Calculated properties

Q: What does DFT-r2SCAN give for an In atom (neighbours O at 2.05, 2.06, 2.11, 2.15 and 2.30 Å; nearest metal In at 3.30 Å; 3.4 Å from the defect) at interstitial H (charge +1; as a hydroxyl; nearest metals Ga at 2.4 Å, In at 2.6 Å, In at 2.8 Å, In at 2.9 Å and Zn at 3.2 Å) in a-InGaZnO (In:Ga:Zn = 10:1:1) (remark: such values missed their lab check, which had only other elements; a learned potential made the glass; includes a lasting rearrangement of the glass; the sign means little, as η is near 1)?
A: The ¹¹⁵In C_Q is 244 MHz and the EFG asymmetry parameter η is 0.99.

Task: estimate the HSE06 on r2SCAN geometries result for cleavage on the (101) plane of ZrO2 (P42/nmc) (tetragonal structure, cut between atomic planes 1.17 Å apart, with O outermost on both sides) (remark: not checked against measurements).
Answer: Griffith work of fracture after relaxation in a 1×1 in-plane cell (both fracture surfaces together) 2.37 J/m2

Task: estimate the DD-PBE0 on r2SCAN geometries result for an Ca atom inserted into amorphous Al3O3N (q = +2 e, averaged over the simulation cells) (remark: not checked against measurements; a learned potential made the glass; the glass settles at the lowest site, which raises the barrier).
Answer: Em for migration 10 Å away from the lowest-energy site 3.02 eV

Q: What does DFT-HSE06 give for Hf_Y in cubic Y2O3 (Ia-3) (Y site in a shell of 6 O, mean radius 2.28 Å, charge states 0 and -1 with net moments of 1 μB and 0 μB respectively, the -1 state being metastable)?
A: The mass-weighted lattice relaxation ΔQ between the 0 and -1 charge states is 2.17 amu^½ Å and the ΔR_max between charge states 0 and -1 is 0.12 Å.

Task: estimate the r2SCAN+rVV10 result for the etch step (*N)3Si(OH) + H2O(g) + H2O(g) → (*N)2Si(OH)2 + *NH + H2O(g) (H2O breaking the Si-N back bond, with a second H2O as the proton's relay) on amorphous Si3N4 surface terminated with 4.3 NH2 and 4.3 NH per nm² (at the Si atom initially bonded to one O (1.65 Å) and three N (1.74, 1.75, 1.77 Å), 1.75 Å bond cleaved, 1.16 nm² surface cell) (remark: not checked against measurements; its edge-sharing tetrahedra may be unusually reactive; one patch of a glass that a learned potential made; one site of one small amorphous model; the surface is metastable, as it has a lower form).
Answer: net energy change from isolated reactants to isolated products -0.72 eV, ΔE (separated reactants → adsorbed products) -1.22 eV and energy required to desorb the volatile reaction product 0.50 eV

Task: estimate the ωB97M-V/C-PCM//B3LYP-D4 result for the cleavage of the Al–N bond by H3PO4 in water for the Al(OH)F(H2O)-NHAl(OH)2(H2O) cluster model of AlN (plus 3 explicit H2O, etchant conc. 1 M, route beginning with attachment of the incoming group to the metal) (remark: this method missed its lab check; no saddle was found, so a constrained structure stands in for it; includes the metal's uptake of water; the metal may hold too few waters; forms with a further bridge, which can be much lower, were left out).
Answer: Gibbs free energy of TS2 (Al–N bond cleavage) relative to the separated reactants at 25 °C -19.2 kJ/mol

Q: What does r2SCAN on r2SCAN+rVV10 geometries give for a surface Hf atom (bonded to 4 F and 4 O; 2.2 Å below the adsorbate-free surface's top heavy atom) beside intact adsorbed HNMe2 on fluorinated (-111) surface of monoclinic HfO2 with 18.3 F atoms per nm² (surface coverage 0.76 nm⁻²) (remark: the surface is metastable, as it has a lower form; a bond of the surface opens)?
A: The Bader effective charge of hafnium in the ground state is 2.73 e and the Bader charge on core-ionised Hf, counting the hole's positive charge is 2.92 e.

Task: estimate the HSE06 on r2SCAN+rVV10 geometries result for monoclinic (P21/c) HfO2 with Sc on 6.25% of the cation sites and compensating vacancies on 1.56% of the O sites (clamped to the polar phase's (111) plane at +2% biaxial strain, in its own lowest orientation, one quasi-random Hf30Sc2O63 cell) (remark: not checked against measurements).
Answer: calculated band gap Eg (counting any defect levels) 5.25 eV

Q: What does HSE06 on r2SCAN+rVV10 geometries give for monoclinic (P21/c) Hf0.25Zr0.75O2 with Ga on 6.25% of the cation sites and compensating vacancies on 1.56% of the O sites (stress-free, one quasi-random Zr23Hf7Ga2O63 cell) (remark: not checked against measurements)?
A: The calculated band gap Eg (counting any defect levels) is 5.26 eV.

Q: What does harmonic transition-state theory on optB88-vdW//rev-vdW-DF2 give for H atom transfer from adsorbed CH3CH2CH to the Al-terminated Ni2Al3(10-11) surface, leaving CH3CH2C* (remark: the same calculation in rev-vdW-DF2 missed its lab check on barriers)?
A: The 200 °C forward rate constant, log10(k/s⁻¹) is 0.0, the 300 °C forward rate constant, log10(k/s⁻¹) is 2.4, the 400 °C forward rate constant, log10(k/s⁻¹) is 4.0 and the log10 of the reverse reaction rate per site in s⁻¹ at unit coverages and 300 °C is -2.7.

Q: What does r2SCAN+rVV10 give for cluster of 2 Re atoms on Pt(111) (most stable isomer lying flat on the surface) (remark: the program warned about an electronic state)?
A: The minimum Re-Re interatomic distance in the cluster is 2.25 Å, the minimum distance to surface Pt atoms is 2.42 Å, the net Bader charge of the cluster is 1.00 e, the total Hirshfeld spin moment of the cluster is 0.0 Bohr magnetons and the adhesion energy relative to the free cluster frozen in its supported geometry (positive = bound) is 8.70 eV.

Task: estimate the DFT-HSE06 result for a Si dangling bond (backed by three Si) with added NH2 near the interface of nitrided SiO2 on Si(001) (Si side of interface 1, d = 1.4 Å) (remark: one site in one model; the site was built around H, so may be tight; a lower structure may be missing; its depth differs with its charge; not checked against measurements).
Answer: passivation reaction energy (negative if exothermic) exchanging atoms with N2 molecules and H2 molecules at a Fermi level at mid-gap of Si -2.26 eV and ΔE_rxn for passivation (NH3 in, 1/2 H2 out, EF at Si midgap, neg. = exothermic) -1.14 eV

Q: What does PBEsol ΔSCF on HSE06 geometries give for an O atom (bonded to 2 Si at 1.64 to 1.65 Å with an angle of 142°; 2.0 Å from the defect's centre; at the Si/SiO2 interface at the channel's upper face) at a Si dangling bond (backed by two Si and one O) with added F (charge 0; 0.2 Å into the amorphous SiO2 from the Si/SiO2 interface at the channel's upper face) in a stack of HfO2 on (001) Si with a nitrided SiO2 IL (remark: atoms' shifts narrowly missed their lab check; one small model of the interface)?
A: The O 1s CLS vs. the same atom with the defect absent is 0.16 eV, the O 1s binding-energy shift excluding final-state screening, vs. the same atom with no defect is 0.14 eV and the contribution of final-state screening to the oxygen 1s XPS shift compared with the same atom without the defect is 0.02 eV.

Task: estimate the DFT-r2SCAN result for Ni on B's site in cubic BAs (F-43m) (in its lowest form at each charge) (remark: not checked against measurements).
Answer: algebraically smallest eigenvalue of Pij, the elastic dipole tensor, in the -1 charge state with EF at the valence-band edge (positive if the crystal expands) 5.6 eV, P2 (principal elastic dipole components ordered P1 ≤ P2 ≤ P3, positive = expansive), q = -1, EF = E_VBM 6.2 eV and largest principal elastic dipole component, q = -1, Fermi level referenced to and set at the VBM (positive sign for lattice dilation) 15.0 eV

Task: estimate the HISS result for V_O near the interfaces of SiO2 on polar-terminated Al0.25Ga0.75N (1.0 Å into the a-SiO2 layer from interface 1 with the (0001) metal face of Al0.25Ga0.75N) (remark: one site in one model; the same calculation in HSE06 missed its lab check).
Answer: energy of the 0/-2 transition level relative to the valence-band edge of Al0.25Ga0.75N 4.47 eV

Task: estimate the PBEsol on HSE06 geometries result for the P_Si–S_O center in alpha-quartz SiO2 (charge 0, spin 1/2, about C1 symmetry, nucleus: S with 1 Si at 2.06 Å and 1 P at 2.23 Å, part of the defect, 2.23 Å from the atom with the most spin) (remark: this charge is never the stable one; the isotropic part lacks core polarization).
Answer: isotropic component of the sulfur-33 hyperfine interaction 33.9 MHz and anisotropic ³³S hyperfine parameter b (A∥ = a + 2b) 36.7 MHz

Q: What does r2SCAN on r2SCAN+rVV10 geometries give for an F atom (bonded to Mo; F-Mo 1.82 Å; one of 2 alike) of intact adsorbed MoF6 on bare GaN(10-10) (coverage 1.01 per nm²)?
A: The Bader effective charge of fluorine in the ground state is -0.53 e.

Q: What does PBEsol + Landauer transport give for fcc-Ir bicrystal with interstitial O at the asymmetric Σ27 (1 -4 1)/(-11 -4 5) interface, 35.4° misorientation (site ranked 112 of 123 by stability with a machine-learned interatomic potential (1 = most stable), 1.06 solute atoms/nm²) (remark: the same calculation in r2SCAN missed its lab check on pure metals' clean boundaries)?
A: The change in specific resistance relative to the clean grain boundary is 0.101 fΩ m², the ASR (area-specific resistance) is 0.711 fΩ m², the mean probability of electron backscattering into the (1 -4 1) grain for incidence from that grain is 59.7 %, the mean probability of electron backscattering into the (-11 -4 5) grain for incidence from that grain is 59.0 % and the area-normalized Landauer conductance is 0.8341 ×10¹⁵ S/m².

Task: estimate the DFT-PBEsol result for polar orthorhombic (Pca21) Hf0.75Zr0.25O2 with Ga on 12.5% of the cation sites and compensating vacancies on 3.12% of the O sites (stress-free, one quasi-random Hf21Zr7Ga4O62 cell, uniform polarization reversal with oxygen crossing the cation planes, through Pbcm) (remark: the same calculation in r2SCAN+rVV10 missed its lab check; includes an atom's hop to another site; real films switch at far lower fields).
Answer: forward-switching intrinsic Ec, from the steepest gradient of the energy–polarization path 17.3 MV/cm and intrinsic coercive field from the maximum slope of the switching path, backward 14.1 MV/cm

Q: What does rev-vdW-DF2//r2SCAN+rVV10 give for the removal of one surface atom as CI4(g) on I-covered 4H-SiC(11-20) (bare starting surface, 7.5 I nm⁻²) (1.07 nm² surface cell) (remark: not checked against measurements; an upper bound)?
A: The removal energy of the most easily removed site found, with surface species providing any ligands is 4.97 eV.

Task: estimate the DFT-r2SCAN result for an O atom (neighbours Ga at 1.88 Å (which has 4 O), Zn at 1.95 Å (4 O), Zn at 2.08 Å (4 O), Zn at 2.14 Å (4 O); 2.4 Å from the defect) at interstitial H (charge -1; as H on metal; nearest metals Zn at 1.6 Å, Zn at 1.8 Å, Ga at 3.1 Å, Ga at 3.1 Å and Zn at 3.3 Å) in amorphous Ga-Zn oxide (Ga:Zn = 1:1) (remark: not checked against measurements; a learned potential made the glass; usually not the lowest form at this charge; without the cell's charged background, about 0.2 eV higher per unit of positive charge; with the core hole its sign may differ).
Answer: O 1s BE shift (initial state only) vs. mean O BE of the defect-free film -0.36 eV and initial-state chemical shift of the O 1s XPS binding energy from the same atom's defect-free value -0.75 eV

Q: What does DFT-r2SCAN give for B4 Ta3 (Immm) (remark: not checked against measurements)?
A: The specific Sharvin conductance, (111) plane is 0.722 ×10¹⁵ S/m² and the average Sharvin conductance per unit area over all plane orientations is 0.706 ×10¹⁵ S/m².

Task: estimate the RPBE on r2SCAN geometries result for a recoiling Te atom in Sb2 Te3 (tetradymite, 3 Sb neighbours, 140 atoms, 0 K, r2SCAN+rVV10 lattice, kick direction [0.93 -1 0.07 0.06], 19° off the nearest bond, impact parameter 1.0 Å at the Sb atom 2.8 Å downstream, one simulation after a 18.8 eV kick) (remark: not checked against measurements).
Answer: total formation energy of the relaxed residual defects 3.30 eV

Q: What does PBEsol on r2SCAN geometries give for Fe migration by the vacancy mechanism in W (Pm-3n) (on W's site, paired with a vacancy of W)?
A: The transition-state iron magnetic moment is 1.23 Bohr magnetons.

Task: estimate the TASK on r2SCAN+rVV10 geometries result for 2H-MoS2 (P63/mmc) with Zr on 4.17% of the Mo sites (7.7×10²⁰ cm⁻³) (bulk layered crystal, periodic array of neutral dopants, at the undoped r2SCAN+rVV10 lattice, no spin-orbit coupling) (remark: not checked against measurements; its carriers just fill a band of the ordered array, and might be free in a random alloy).
Answer: shift caused by doping in the lowest of the levels split from the top of the valence band -0.684 eV, lowest-sublevel spectral weight of the split valence band edge Ev 11 %, Ev(doped) − Ev(undoped) for the second-lowest sublevel of the split edge 0.136 eV and weight of the second-lowest split VBM level in the spectral function 86 %

Q: What does transition-state theory on HSE06-D3(BJ)//r2SCAN+rVV10 give for the ligand transfer F* + Zn(CH3)2 → CH3* + ZnF(CH3), which hands CH3 to the added Al atom (originally bonded to 5 F) on α-AlF3(01-12) with one extra AlF3 formula unit (1.92 nm² surface cell) (remark: r2SCAN+rVV10 missed its lab check on barriers; the products lie above the transition state)?
A: The log10 of the rate per empty site in s⁻¹ for gas-phase reactant at 1 Torr crossing the barrier at 150 °C is -4.4, the log10 of the rate per empty site in s⁻¹ for gas-phase reactant at 1 Torr crossing the barrier at 250 °C is -3.2, the log10 of the rate per empty site in s⁻¹ for gas-phase reactant at 1 Torr crossing the barrier at 350 °C is -2.4, the log10 of the unimolecular rate constant in s⁻¹ at 150 °C, adsorbed state to transition state is -2.3, the log10 of the unimolecular rate constant in s⁻¹ at 250 °C, adsorbed state to transition state is 0.8 and the log10 of the unimolecular rate constant in s⁻¹ at 350 °C, adsorbed state to transition state is 2.9.

Q: What does rev-vdW-DF2 give for a single Rh_Ti substitution 2.2 Å below the (100) surface of TiN (remark: this method missed its lab check on pure metals)?
A: The E_f(Rh_Ti) with respect to solid Rh and Ti is 5.39 eV and the ΔE_seg (this site minus the equivalent site at 4.2 Å depth) is -0.40 eV.

Task: estimate the ωB97X-D3(BJ) result for the gas-phase protolysis SiHCl2F + HF → SiHClF2 + HCl.
Answer: R_Si–Cl (reacting bond in reactant 1) 2.02 Å, first-reactant Mayer bond order for the Si–Cl bond that undergoes reaction 1.22, first reactant's Hirshfeld charge on silicon 0.43 e, H–F bond length (reacting bond, second reactant) 0.93 Å and Mayer bond order of the reacting H-F bond in the second reactant 0.97

Q: What does HISS give for the W_Hf–H_i center in Hf1 O4 Zr1 (Pc) (total magnetization (μB): 2 for q = -1, 1 for q = -2, metastable minimum for q = -1) (remark: such barriers missed their lab check, and real ones can be far lower)?
A: The classical activation energy for electron capture at charge -1, from the CC diagram is 0.01 eV and the Marcus barrier for electron capture in charge state -1 is 0.01 eV.

Task: estimate the DFT-r2SCAN result for a Zn atom (with a share of the trapped electrons; neighbours O at 2.03, 2.03 and 2.10 Å; nearest metal Ga at 2.49 Å; 1.74 Å from the defect) at an O vacancy holding one H (charge -1; as H on metal; the missing O was bonded to 1 Ga and 2 Zn; nearest metals Ga at 1.6 Å, Zn at 1.7 Å, Zn at 2.3 Å, Zn at 3.1 Å and Zn at 3.2 Å) in a-InGaZnO (In:Ga:Zn = 1:1:4) (remark: such values missed their lab check; a learned potential made the glass; metals trap two of the electrons, and in HSE06 such forms are almost never as stable as charge +1; the sign means little, as η is near 1).
Answer: C_Q (e²qQ/h) of ⁶⁷Zn -16.7 MHz and EFG asymmetry parameter η 0.99

Q: What does DFT-r2SCAN give for an O atom (bonded to 3 In; 3.83 Å from the defect) at an O vacancy (charge 0; the missing O was bonded to 4 In; nearest metals In at 1.8 Å, In at 1.9 Å, In at 2.3 Å, In at 2.8 Å and Zn at 3.8 Å) in amorphous In-Ga-Zn oxide (In:Ga:Zn = 3:1:1) (remark: not checked against measurements; a learned potential made the glass; the structure isn't a minimum in HSE06; includes a lasting rearrangement of the glass; with the core hole its sign may differ)?
A: The O 1s BE shift (initial state only) vs. mean O BE of the defect-free film is -0.21 eV and the initial-state chemical shift of the O 1s XPS binding energy from the same atom's defect-free value is -0.07 eV.

Q: What does HSE06 on r2SCAN geometries give for a Ga atom (bonded to 5 O; 2.46 Å from the defect) at interstitial H (charge +1; as a hydroxyl; nearest metals Zn at 2.3 Å, Zn at 2.4 Å, Ga at 2.5 Å, Zn at 2.6 Å and Ga at 2.7 Å) in a-InGaZnO (In:Ga:Zn = 1:3:6) (remark: such values missed their lab check; a learned potential made the glass)?
A: The C_Q (e²qQ/h) of ⁷¹Ga is 13.5 MHz.